Simulation summary

Formula  Case  Theory  Remark  Surface stress σ_s parallel to the 5.04 Å side of the cell (+ tensile, − compressive) [N/m]  τ_⊥ (surface stress normal to the 5.04 Å cell edge, tension positive) [N/m]  Absolute value of the shear surface stress τ_xy with x parallel to the 5.04 Å lattice vector [N/m]
unsupported 7-cation-layer HfO2 (110) slab cleaved from the tetragonal P42/nmc phase  orientation given in the axes of a 3.6 × 3.6 × 5.2 Å cell, both faces clean, constrained to its original symmetry  r2SCAN+rVV10  not checked against measurements; keeps its phase only while its symmetry is held  4.48  7.79  6.66